Relaxed structures from a DFT study of Au on Si's site next to interstitial H in Si (Fd-3m)

They can include metastable forms and reference structures, such as a clean host or a free molecule. Learned potentials proposed many of the starting structures, and made any amorphous part.

A periodic cell (AuHSi255), relaxed in HSE06:
257
Lattice="-10.8781 10.8781 10.8781 10.8781 -10.8781 10.8781 10.8781 10.8781 -10.8781" pbc="T T T"
Si 9.516 9.52 -9.517
Si 10.879 8.16 -8.161
Si 9.524 6.805 -6.801
Si 12.235 9.516 -6.803
Si 5.444 5.443 -5.43
Si 8.155 8.159 -5.445
Si 9.523 4.082 -4.075
Si 6.801 6.804 -4.075
Si 12.239 6.793 -4.093
Si 4.08 9.518 -4.077
Si 9.512 9.52 -4.093
Si 6.795 12.241 -4.086
Si 4.08 14.966 -4.081
Si 4.089 4.108 -4.039
Si 5.447 2.729 -2.7
Si 10.88 2.722 -2.714
Si 16.321 2.724 -2.721
Si 8.159 5.44 -2.716
Si 13.594 5.433 -2.731
Si 2.72 5.457 -2.696
Si 10.868 8.149 -2.745
Si 5.441 8.161 -2.714
Si 2.72 10.878 -2.719
Si 8.152 10.875 -2.731
Si 5.443 13.602 -2.721
Si 2.719 16.301 -2.7
Si 4.081 1.362 -1.353
Si 14.959 1.362 -1.362
Si 1.356 4.082 -1.356
Si 12.238 4.083 -1.356
Si 9.52 6.8 -1.361
Si 14.947 6.793 -1.373
Si 1.359 9.519 -1.36
Si 6.802 9.519 -1.356
Si 12.226 9.507 -1.401
Si 4.081 12.24 -1.362
Si 9.512 12.228 -1.373
Si 9.532 1.36 -1.345
Si 6.804 4.085 -1.346
Si 4.079 6.813 -1.345
Si 1.358 14.945 -1.347
Si -0.004 0.003 0.003
Si 5.441 -0.003 0.002
Si 10.888 -0.001 0.009
Si 16.309 0.002 0.007
Si 2.716 2.722 0.002
Si 8.164 2.719 0.006
Si 13.601 2.722 -0.001
Si 5.438 5.445 0.006
Si 10.88 5.447 0.005
Si 2.718 8.169 0.009
Si 8.166 8.161 0.005
Si 13.574 8.161 -0.026
Si -0.002 10.875 0.001
Si 5.442 10.882 -0.001
Si 10.88 10.855 -0.026
Si 2.721 13.59 0.007
Si 0 16.314 0.004
Si 14.953 -1.361 1.362
Si 1.352 1.367 1.361
Si 6.8 1.357 1.361
Si 12.246 1.361 1.363
Si 17.672 1.364 1.361
Si 4.076 4.081 1.361
Si 9.52 4.078 1.363
Si 14.954 4.085 1.361
Si 1.355 6.804 1.361
Si 6.797 6.801 1.363
Si 12.222 6.812 1.381
Si -1.366 9.523 1.364
Si 4.08 9.528 1.363
Si 9.531 9.503 1.381
Si 1.358 12.234 1.363
Si 6.804 12.235 1.361
Si -1.36 14.958 1.362
Si 4.083 14.953 1.361
Si 1.361 17.675 1.361
Si 16.314 -2.722 2.72
Si 2.713 -0.006 2.715
Si 8.162 -0.003 2.718
Si 13.6 0 2.723
Si 19.032 0.002 2.718
Si -0.015 2.734 2.717
Si 5.42 2.701 2.716
Si 10.884 2.721 2.719
Si 16.314 2.725 2.72
Si 2.716 5.443 2.718
Si 8.113 5.394 2.716
Si 13.59 5.443 2.719
Si -0.006 8.162 2.721
Si 5.44 8.165 2.719
Si 2.719 10.881 2.723
Si 8.162 10.871 2.719
Si -0.003 13.595 2.72
Si 5.444 13.595 2.72
Si -2.71 16.327 2.723
Si 2.721 16.313 2.718
Si 10.78 8.061 2.783
Si 14.96 -4.083 4.084
Si 6.805 -1.366 4.075
Si 12.242 -1.363 4.079
Si 17.673 -1.359 4.076
Si 4.067 1.348 4.076
Si -1.366 1.365 4.075
Si 9.525 1.358 4.073
Si 14.957 1.362 4.081
Si 1.353 4.086 4.075
Si 6.769 4.05 4.079
Si 12.237 4.08 4.085
Si 9.436 6.717 4.11
Si -1.372 6.809 4.08
Si 4.077 6.806 4.073
Si 1.356 9.523 4.079
Si 6.799 9.518 4.085
Si -1.364 12.241 4.084
Si 4.081 12.238 4.081
Si -4.062 14.975 4.085
Si 1.36 14.954 4.076
Si 12.096 9.376 4.208
Si 2.721 -2.723 5.43
Si 8.163 -2.726 5.435
Si 13.599 -2.722 5.442
Si -0.004 0.002 5.43
Si 5.441 -0.005 5.43
Si 10.885 0 5.433
Si 16.314 0 5.437
Si -2.724 2.726 5.435
Si 2.715 2.722 5.43
Si 8.163 2.716 5.43
Si 13.599 2.722 5.442
Si -0.007 5.444 5.435
Si 5.435 5.444 5.43
Si -2.736 8.171 5.433
Si 2.719 8.166 5.433
Si -0.003 10.88 5.442
Si 5.441 10.88 5.442
Si -2.716 13.603 5.448
Si 2.719 13.595 5.437
Si 0 16.314 5.433
Si 10.871 5.424 5.454
Si 13.599 8.125 5.483
Si 8.143 8.152 5.454
Si -5.416 10.916 5.486
Si 10.845 10.88 5.483
Si 6.799 -4.081 6.797
Si 12.24 -4.085 6.8
Si 4.08 -1.362 6.787
Si 9.528 -1.363 6.788
Si 1.357 1.361 6.787
Si 6.807 1.357 6.781
Si 12.239 1.359 6.8
Si -1.362 4.08 6.797
Si 4.076 4.088 6.781
Si 9.515 4.067 6.809
Si -4.083 6.806 6.799
Si 1.356 6.809 6.788
Si 6.786 6.796 6.809
Si 12.231 6.776 6.829
Si -6.797 9.531 6.801
Si -1.366 9.521 6.799
Si 4.078 9.52 6.8
Si 9.495 9.511 6.829
Si -4.051 12.248 6.839
Si 1.359 12.239 6.801
Si 6.807 12.239 6.797
Si 4.082 14.954 6.792
Si 2.72 0.001 8.14
Si 8.172 0.003 8.139
Si 5.455 2.736 8.123
Si 2.722 5.453 8.139
Si 10.88 -8.162 8.16
Si 8.159 -5.439 8.157
Si 5.434 -2.718 8.154
Si 10.877 -2.721 8.157
Si 0.001 2.715 8.154
Si 10.878 2.711 8.166
Si -2.719 5.44 8.157
Si 8.158 5.439 8.16
Si -5.443 8.161 8.16
Si -0.002 8.158 8.157
Si 5.43 8.159 8.166
Si 10.874 8.155 8.173
Si -8.159 10.878 8.168
Si -2.702 10.879 8.182
Si 2.719 10.88 8.159
Si 8.142 10.878 8.178
Si 9.515 -9.515 9.523
Si 6.795 -6.788 9.522
Si 9.512 -4.075 9.52
Si 6.815 -1.356 9.49
Si 4.098 1.379 9.464
Si 9.516 1.356 9.522
Si -4.069 4.076 9.522
Si 1.363 4.096 9.49
Si 6.799 4.08 9.516
Si -6.795 6.796 9.523
Si -1.356 6.793 9.52
Si 4.075 6.797 9.522
Si 9.515 6.796 9.526
Si -9.519 9.518 9.526
Si -4.077 9.515 9.523
Si 1.359 9.518 9.518
Si 6.786 9.517 9.531
Si 5.471 0.041 10.823
Si 2.76 2.752 10.823
Si 8.152 -8.151 10.88
Si 5.428 -5.424 10.881
Si 10.872 -5.433 10.88
Si 8.149 -2.707 10.878
Si -2.705 2.709 10.881
Si 8.157 2.722 10.879
Si -5.432 5.433 10.88
Si 0.012 5.43 10.878
Si 5.441 5.439 10.879
Si -8.156 8.155 10.881
Si -2.714 8.153 10.88
Si 2.716 8.157 10.879
Si 8.155 8.159 10.882
Si 4.043 -1.272 12.093
Si 1.447 1.324 12.093
Si 9.495 -6.775 12.239
Si 6.748 -4.022 12.239
Si 6.794 1.377 12.246
Si -1.303 4.029 12.239
Si 4.096 4.076 12.246
Si -4.056 6.776 12.239
Si 1.364 6.793 12.242
Si 6.799 6.799 12.24
Si -6.792 9.511 12.239
Si -1.355 9.514 12.239
H 1.544 -1.178 13.436
Si 8.125 -5.403 13.596
Si 5.356 -2.617 13.594
Si 8.152 0.008 13.598
Si 0.102 2.638 13.594
Si 5.453 2.734 13.631
Si -2.684 5.406 13.596
Si 2.727 5.433 13.598
Si -5.425 8.144 13.595
Si 0.003 8.154 13.599
Au 2.726 0.007 13.728
Si 4.065 -4.059 14.945
Si -1.34 1.346 14.945
Si 6.791 -6.787 14.956
Si 6.776 -1.326 14.966
Si 4.123 1.405 15.021
Si -4.068 4.072 14.956
Si 1.393 4.057 14.966
Si -6.794 6.793 14.953
Si -1.35 6.787 14.958
Si 5.433 -5.421 16.309
Si -2.702 2.714 16.309
Si -5.433 5.435 16.313
Si 0.012 5.423 16.311
Si 2.757 2.743 16.365
Si 1.372 1.362 17.679
Si -1.353 4.076 17.677

A periodic cell (AuHSi255, charge -1, net moment 1 μB), relaxed in HSE06:
257
Lattice="-10.8781 10.8781 10.8781 10.8781 -10.8781 10.8781 10.8781 10.8781 -10.8781" pbc="T T T"
Si 9.52 9.521 -9.522
Si 10.891 8.173 -8.162
Si 8.159 10.879 -8.16
Si 9.541 6.821 -6.798
Si 6.799 9.519 -6.801
Si 5.445 5.444 -5.438
Si 10.885 5.445 -5.438
Si 8.162 8.163 -5.439
Si 5.439 10.878 -5.44
Si 4.081 4.088 -4.074
Si 9.527 4.084 -4.078
Si 6.8 6.803 -4.079
Si 12.241 6.801 -4.076
Si 9.518 9.52 -4.077
Si 6.798 12.236 -4.08
Si 5.445 2.724 -2.718
Si 10.882 2.718 -2.719
Si 2.723 5.445 -2.715
Si 8.159 5.44 -2.719
Si 13.599 5.434 -2.723
Si 5.437 8.161 -2.72
Si 10.878 8.161 -2.717
Si 2.719 10.877 -2.72
Si 8.157 10.88 -2.719
Si 5.438 13.598 -2.722
Si 2.718 16.292 -2.698
Si 14.957 1.359 -1.361
Si 6.798 4.082 -1.357
Si 12.238 4.076 -1.361
Si 4.078 6.804 -1.355
Si 9.517 6.799 -1.36
Si 14.95 6.795 -1.36
Si 6.796 9.518 -1.362
Si 12.226 9.525 -1.353
Si 4.079 12.237 -1.361
Si 9.517 12.232 -1.356
Si 9.534 1.358 -1.345
Si 1.359 14.94 -1.345
Si 10.888 -0.002 0.01
Si 16.313 -0.001 0.003
Si 2.718 2.717 -0.008
Si 8.158 2.717 0
Si 13.599 2.719 0.001
Si 5.437 5.44 0.002
Si 10.876 5.434 -0.002
Si 2.718 8.161 0.003
Si 8.154 8.159 -0.001
Si 13.587 8.16 -0.002
Si -0.002 10.875 0.001
Si 5.439 10.879 0
Si 2.72 13.586 0.01
Si 0.001 16.316 0
Si 14.955 -1.362 1.361
Si 1.359 1.358 1.355
Si 6.795 1.355 1.356
Si 12.243 1.359 1.366
Si 17.678 1.361 1.356
Si -1.358 4.076 1.358
Si 4.074 4.076 1.356
Si 9.514 4.075 1.36
Si 14.955 4.081 1.361
Si 1.357 6.795 1.356
Si 6.796 6.796 1.361
Si 12.226 6.795 1.36
Si 4.079 9.519 1.361
Si 9.516 9.515 1.353
Si 1.359 12.23 1.366
Si 6.801 12.238 1.359
Si -1.357 14.96 1.36
Si 4.08 14.959 1.356
Si 1.362 17.679 1.356
Si 16.316 -2.72 2.72
Si 2.719 -0.001 2.716
Si 8.155 -0.003 2.718
Si 13.6 -0.001 2.724
Si 0.001 2.717 2.717
Si 5.423 2.704 2.716
Si 10.876 2.718 2.72
Si 16.318 2.721 2.717
Si -2.717 5.435 2.72
Si 2.717 5.437 2.718
Si 8.125 5.404 2.721
Si 13.592 5.44 2.719
Si 10.802 8.091 2.716
Si -0.003 8.156 2.717
Si 5.438 8.158 2.72
Si 2.719 10.874 2.724
Si 8.16 10.875 2.717
Si 0 13.598 2.72
Si 5.44 13.599 2.717
Si -2.687 16.349 2.721
Si 2.72 16.318 2.718
Si 4.08 -4.079 4.079
Si 1.365 -1.353 4.081
Si 6.797 -1.362 4.079
Si 12.236 -1.363 4.077
Si -1.361 1.361 4.079
Si 4.071 1.353 4.081
Si 9.515 1.357 4.078
Si 14.96 1.36 4.079
Si 1.357 4.079 4.079
Si 6.775 4.055 4.08
Si 12.234 4.078 4.08
Si 9.47 6.75 4.082
Si -1.365 6.801 4.08
Si 4.077 6.797 4.078
Si 14.935 6.815 4.081
Si 12.132 9.395 4.078
Si 1.358 9.514 4.079
Si 6.799 9.517 4.078
Si -1.361 12.24 4.08
Si 4.08 12.238 4.077
Si -4.032 15.004 4.082
Si 1.361 14.959 4.078
Si 5.44 -5.44 5.438
Si 2.721 -2.718 5.441
Si 8.158 -2.723 5.438
Si 13.595 -2.722 5.437
Si 0 0.003 5.441
Si 5.436 -0.004 5.441
Si 10.878 -0.002 5.436
Si -2.723 2.722 5.439
Si 2.715 2.718 5.441
Si 8.151 2.711 5.44
Si 13.597 2.72 5.437
Si -0.004 5.441 5.439
Si 5.433 5.434 5.439
Si 10.868 5.428 5.444
Si -2.732 8.168 5.43
Si 2.718 8.157 5.438
Si 8.152 8.151 5.44
Si 10.87 10.847 5.425
Si -0.002 10.877 5.437
Si 5.44 10.878 5.437
Si -2.71 13.606 5.445
Si 2.719 13.595 5.436
Si 13.532 8.126 5.455
Si -5.408 10.942 5.456
Si 6.796 -4.079 6.802
Si 12.237 -4.084 6.797
Si 4.076 -1.359 6.804
Si 9.52 -1.362 6.795
Si 14.955 -1.361 6.796
Si 1.357 1.361 6.804
Si 6.794 1.355 6.802
Si 12.238 1.358 6.796
Si -1.362 4.079 6.8
Si 4.075 4.078 6.801
Si 9.512 4.069 6.8
Si 14.957 4.08 6.797
Si -4.086 6.804 6.792
Si 1.36 6.798 6.798
Si 6.792 6.796 6.799
Si 12.231 6.758 6.833
Si -1.362 9.517 6.797
Si 4.079 9.519 6.796
Si 9.508 9.515 6.804
Si -4.04 12.243 6.833
Si 1.36 12.236 6.797
Si 6.802 12.237 6.797
Si 4.08 14.954 6.795
Si -5.457 8.174 8.13
Si 8.16 -5.442 8.156
Si 5.436 -2.718 8.165
Si 10.877 -2.723 8.157
Si 2.717 0.001 8.166
Si 8.162 -0.003 8.156
Si -0.004 2.721 8.165
Si 5.434 2.717 8.161
Si 10.878 2.714 8.159
Si -2.725 5.443 8.154
Si 2.716 5.439 8.159
Si 8.156 5.437 8.159
Si -0.002 8.157 8.156
Si 5.435 8.159 8.158
Si 10.872 8.151 8.159
Si -2.696 10.878 8.18
Si 2.719 10.877 8.158
Si 8.151 10.873 8.163
Si 5.441 13.597 8.157
Si 6.797 -6.796 9.519
Si 12.236 -6.805 9.506
Si 9.514 -4.079 9.519
Si 6.8 -1.354 9.518
Si 12.236 -1.361 9.517
Si 4.071 1.37 9.525
Si 9.519 1.358 9.517
Si -4.08 4.08 9.517
Si 1.364 4.078 9.522
Si 6.797 4.079 9.518
Si -6.798 6.804 9.507
Si -1.362 6.798 9.517
Si 4.078 6.8 9.517
Si 9.514 6.797 9.521
Si -4.086 9.516 9.507
Si 1.359 9.517 9.517
Si 6.792 9.518 9.523
Si -6.801 12.237 9.509
Si 8.162 -8.16 10.871
Si 5.437 -5.434 10.882
Si 10.877 -5.444 10.871
Si 8.152 -2.72 10.882
Si 0.007 0.02 10.894
Si 5.436 0.008 10.877
Si -2.719 2.721 10.876
Si 2.698 2.71 10.894
Si 8.161 2.719 10.876
Si -5.44 5.444 10.871
Si -0.004 5.437 10.876
Si 5.437 5.442 10.877
Si -8.159 8.16 10.87
Si -2.727 8.158 10.872
Si 2.717 8.156 10.878
Si 8.156 8.159 10.88
Si -5.442 10.877 10.87
Si 6.798 -4.08 12.249
Si 4.09 -1.373 12.196
Si 9.515 -1.359 12.239
Si 6.801 1.37 12.239
Si -1.357 4.075 12.241
Si 4.081 4.08 12.231
Si -4.08 6.798 12.237
Si 1.358 6.795 12.237
Si 6.8 6.8 12.239
Si -6.8 9.518 12.233
Si -1.364 9.516 12.235
Si 1.406 1.312 12.269
Si 5.423 -2.706 13.589
Si 8.156 0.003 13.598
Si 0.016 2.701 13.572
Si 5.505 2.794 13.595
Si -2.719 5.437 13.595
Si 2.721 5.435 13.595
Si -5.441 8.158 13.595
Si -0.003 8.156 13.595
Au 2.728 -0.009 13.752
H 3.567 -0.846 14.856
Si -1.346 1.354 14.947
Si 1.364 4.064 14.947
Si 6.794 -6.796 14.958
Si 6.781 -1.339 14.959
Si 4.201 1.465 14.957
Si -4.076 4.077 14.957
Si -1.359 6.794 14.957
Si 4.078 6.797 14.956
Si 5.428 -5.429 16.308
Si -2.712 2.711 16.308
Si 2.749 2.726 16.303
Si 0.007 5.43 16.308
Si 4.062 -1.344 17.631
Si 1.373 1.345 17.638
Si -1.358 4.075 17.67
Si 2.719 -0.001 19.022
Si 0.012 2.706 19.011
Si 1.359 -1.36 20.387
Si -1.356 1.36 20.384
Si 0 0 21.748

A periodic cell (AuHSi255, charge +1, net moment 1 μB), relaxed in DD-r2SCAN (8.5% exact exchange):
257
Lattice="-10.8755 10.8755 10.8755 10.8755 -10.8755 10.8755 10.8755 10.8755 -10.8755" pbc="T T T"
Si 9.517 9.518 -9.511
Si 10.875 8.155 -8.156
Si 8.156 10.877 -8.156
Si 9.513 6.797 -6.797
Si 6.796 9.519 -6.797
Si 5.433 5.45 -5.434
Si 13.593 8.149 -5.445
Si 8.154 8.159 -5.441
Si 5.44 10.875 -5.433
Si 5.437 16.301 -5.429
Si 6.8 6.804 -4.074
Si 12.232 6.788 -4.089
Si 4.082 9.519 -4.069
Si 9.517 9.517 -4.086
Si 6.803 12.233 -4.074
Si 4.079 14.938 -4.067
Si 4.084 4.115 -4.047
Si 5.429 2.723 -2.711
Si 8.155 5.437 -2.719
Si 13.589 5.416 -2.742
Si 2.713 5.462 -2.697
Si 5.445 8.162 -2.71
Si 10.872 8.15 -2.735
Si 2.72 10.874 -2.71
Si 8.168 10.873 -2.717
Si 5.444 13.585 -2.711
Si 2.729 16.243 -2.648
Si 6.798 4.082 -1.356
Si 12.234 4.067 -1.369
Si 17.673 4.075 -1.362
Si 9.522 6.797 -1.362
Si 14.959 6.767 -1.395
Si 1.356 9.518 -1.352
Si 6.814 9.518 -1.35
Si 4.082 12.228 -1.35
Si 4.077 1.364 -1.346
Si 1.359 4.089 -1.348
Si 4.084 6.812 -1.344
Si 1.353 14.909 -1.314
Si 4.079 17.662 -1.343
Si 1.358 20.386 -1.342
Si 13.576 8.119 -0.055
Si 0 0.003 0.008
Si 5.437 0 0.007
Si 2.718 2.727 0.008
Si 8.154 2.717 -0.001
Si 13.594 2.711 -0.008
Si -0.008 5.447 0.007
Si 5.445 5.446 0.005
Si 10.875 5.425 -0.01
Si 16.304 5.431 -0.004
Si 2.718 8.165 0.01
Si 8.183 8.163 0.009
Si -0.008 10.873 0.006
Si 5.448 10.874 0.005
Si 2.722 13.565 0.03
Si -0.004 16.303 0.012
Si 2.719 19.025 0.011
Si 12.253 6.768 1.346
Si 4.078 -1.361 1.364
Si 9.515 -1.357 1.358
Si 14.954 -1.356 1.354
Si 1.357 1.366 1.364
Si 6.798 1.361 1.362
Si 12.233 1.356 1.353
Si 17.673 1.357 1.359
Si 4.082 4.087 1.363
Si 9.519 4.073 1.358
Si 14.953 4.065 1.356
Si 1.356 6.804 1.363
Si 6.813 6.805 1.363
Si 4.084 9.519 1.364
Si 9.555 9.533 1.367
Si 1.353 12.218 1.377
Si 6.811 12.234 1.361
Si 4.082 14.945 1.367
Si 1.358 17.665 1.366
Si 10.876 -2.712 2.718
Si 16.31 -2.711 2.72
Si 2.718 0.003 2.72
Si 8.156 -0.001 2.718
Si 13.594 0 2.717
Si -0.007 2.728 2.72
Si 5.441 2.724 2.718
Si 10.875 2.711 2.717
Si 16.312 2.712 2.719
Si 2.719 5.446 2.719
Si 8.168 5.437 2.717
Si 13.595 5.415 2.724
Si 10.905 8.133 2.7
Si -0.009 8.161 2.72
Si 5.447 8.16 2.718
Si 2.72 10.869 2.726
Si 8.175 10.875 2.72
Si -0.008 13.589 2.722
Si 5.448 13.589 2.721
Si 2.72 16.305 2.721
Si 9.517 -4.07 4.078
Si 14.951 -4.065 4.083
Si 1.36 -1.361 4.076
Si 6.796 -1.359 4.076
Si 12.236 -1.357 4.08
Si -1.361 1.362 4.076
Si 4.078 1.365 4.076
Si 9.517 1.355 4.077
Si 14.954 1.356 4.081
Si 1.355 4.088 4.074
Si 6.804 4.081 4.079
Si 12.233 4.062 4.084
Si 17.668 4.072 4.08
Si -1.376 6.806 4.075
Si 4.082 6.805 4.074
Si 9.532 6.789 4.091
Si 14.933 6.775 4.097
Si 1.353 9.518 4.077
Si 6.81 9.518 4.077
Si -1.373 12.233 4.078
Si 4.084 12.231 4.076
Si 1.356 14.947 4.077
Si 4.082 17.664 4.076
Si 12.195 9.31 4.285
Si 10.872 -5.421 5.445
Si 8.154 -2.715 5.436
Si 13.593 -2.711 5.446
Si 0 0.001 5.431
Si 5.434 0 5.431
Si 10.875 0 5.44
Si -2.719 2.717 5.437
Si 2.718 2.728 5.429
Si 8.155 2.711 5.434
Si 13.595 2.708 5.445
Si -0.008 5.448 5.431
Si 5.445 5.447 5.429
Si -2.744 8.164 5.431
Si 2.721 8.167 5.428
Si 8.17 8.159 5.436
Si -0.009 10.875 5.434
Si 5.447 10.877 5.435
Si -2.74 13.587 5.434
Si 2.718 13.585 5.43
Si -0.008 16.304 5.432
Si 10.872 5.409 5.453
Si 13.578 7.995 5.6
Si 9.522 -6.794 6.798
Si 6.8 -4.082 6.791
Si 12.232 -4.067 6.807
Si 4.075 -1.363 6.785
Si 9.513 -1.359 6.798
Si 1.359 1.366 6.784
Si 6.794 1.356 6.788
Si 12.233 1.353 6.805
Si -1.364 4.085 6.789
Si 4.079 4.091 6.782
Si 9.506 4.06 6.805
Si -4.085 6.796 6.799
Si 1.353 6.817 6.778
Si 6.805 6.8 6.795
Si -6.817 9.498 6.82
Si -1.376 9.52 6.789
Si 4.082 9.521 6.79
Si 9.532 9.504 6.806
Si -4.11 12.235 6.792
Si 1.356 12.232 6.791
Si 6.813 12.232 6.79
Si -1.371 14.948 6.794
Si 4.084 14.939 6.783
Si 12.203 6.681 6.914
Si 5.433 -2.722 8.145
Si 2.719 0.004 8.137
Si 0.003 2.729 8.142
Si 5.443 2.732 8.135
Si 2.724 5.47 8.125
Si -0.008 8.164 8.147
Si 5.445 8.166 8.148
Si -2.738 10.872 8.149
Si 2.719 10.876 8.149
Si -0.008 13.588 8.148
Si 5.445 13.59 8.149
Si 10.875 -8.146 8.17
Si 8.154 -5.437 8.158
Si 10.867 -2.712 8.166
Si 8.151 0.002 8.154
Si 10.872 2.707 8.167
Si -2.72 5.439 8.156
Si 8.157 5.437 8.158
Si -5.438 8.148 8.169
Si 10.872 8.142 8.186
Si -8.156 10.871 8.18
Si 8.168 10.878 8.158
Si 9.519 -9.514 9.522
Si 9.505 -4.074 9.522
Si 1.359 -1.36 9.488
Si 6.788 -1.363 9.506
Si -1.345 1.37 9.51
Si 4.078 1.377 9.48
Si 9.506 1.354 9.523
Si -4.074 4.077 9.518
Si 1.353 4.127 9.467
Si 6.793 4.082 9.513
Si -1.364 6.806 9.51
Si 4.079 6.813 9.503
Si 9.506 6.789 9.535
Si -4.083 9.515 9.522
Si 1.355 9.521 9.507
Si 6.804 9.516 9.513
Si -1.371 12.234 9.508
Si 4.082 12.232 9.508
Si 2.743 2.797 10.797
Si 8.154 -8.155 10.878
Si 8.136 -2.714 10.883
Si 0.036 0.01 10.868
Si 5.419 0.021 10.853
Si -2.707 2.719 10.876
Si 8.144 2.719 10.876
Si -5.431 5.43 10.885
Si 0.004 5.453 10.866
Si 5.443 5.46 10.863
Si -2.719 8.157 10.877
Si 2.718 8.166 10.867
Si 8.155 8.161 10.884
Si -0.007 10.875 10.867
Si 5.441 10.877 10.87
Si 4.06 -1.394 12.127
Si 1.418 1.458 12.136
Si 9.505 -6.788 12.236
Si 6.765 -4.072 12.236
Si 9.502 -1.359 12.238
Si 6.779 1.36 12.235
Si -1.345 4.084 12.224
Si 4.078 4.115 12.218
Si 9.506 4.072 12.241
Si -4.072 6.793 12.237
Si 1.359 6.811 12.229
Si 6.794 6.806 12.238
Si 8.137 -5.43 13.598
Si 5.378 -2.699 13.598
Au 2.616 0.019 13.576
Si 8.139 0.002 13.593
Si 0.036 2.727 13.585
Si 5.419 2.743 13.574
Si -2.707 5.436 13.597
Si 8.151 5.441 13.592
Si 2.719 5.458 13.591
Si -5.435 8.152 13.596
H 2.891 -1.19 14.788
Si 6.762 -1.348 14.944
Si -1.321 1.353 14.937
Si 4.061 1.468 14.99
Si -4.062 4.069 14.952
Si 1.359 4.107 14.955
Si 6.788 4.089 14.958
Si 0.03 0.02 16.338
Si 5.378 -0.002 16.295
Si -2.692 2.711 16.307
Si -5.43 5.429 16.308
Si 2.701 2.775 16.352
Si 1.378 1.373 17.703
